At the r2SCAN level, B trapped at a vacancy of Mo in MoN [Pnma] (B next to 3 N) shows a q_Bader(B) of 2.07 e and a B Bader volume of 2.4 Å^3. According to r2SCAN, a B antisite on the N site next to C incorporated on the N sublattice in hexagonal BN (at the experimental lattice parameters, charge state +1) has a net Bader charge of one boron atom located 0.8 Å from the centre of the defect of -0.12 e, a net Bader charge of one boron atom located 1.3 Å from the centre of the defect of 1.61 e, a net Bader charge of one boron atom located 1.9 Å from the centre of the defect of 2.16 e, a net Bader charge of one boron atom located 2.0 Å from the centre of the defect of 1.95 e, a net Bader charge of one nitrogen atom located 2.3 Å from the centre of the defect of -2.22 e and a net Bader charge of one boron atom located 2.5 Å from the centre of the defect of 2.10 e. At the r²SCAN on r²SCAN+rVV10 geometries level, a B atom (in BCl2; bonded to 2 Cl, and to C of the surface) of reacted BCl3 (split into BCl2 (on C) and Cl (on C)) on symmetrically dimerized bare diamond(100)(2×1) surface (surface coverage 0.99 nm⁻²) (remark: other products may be lower; less sure, as electrons probably drifted into a level that the hole pulls down) shows a B Bader charge (core-hole state, incl. hole charge) of 0.43 e and a number of electrons gained by the adsorbate on core-hole formation from Bader analysis, which overestimates the charge transfer of 1.23.